With PBE+SOC, we obtain for MgCdZn2Se4 in Pm a formation energy of -0.8 eV atom⁻¹.

With PET-OMat-S (machine-learned potential), we obtain for Al3AsSb2 in Cc a formation energy of -0.2 eV atom⁻¹.

Calculations on BeCd4Mg2Se7 in R3m with GGA-PBEsol yield a formation energy of -0.7 eV atom⁻¹.

Calculations on AlB5Sb6 in P-6m2 with PET-OMAD-S (machine-learned potential) (remark: doubtful: it includes the strain energy of another functional's geometry) yield a formation energy of 1.0 eV atom⁻¹.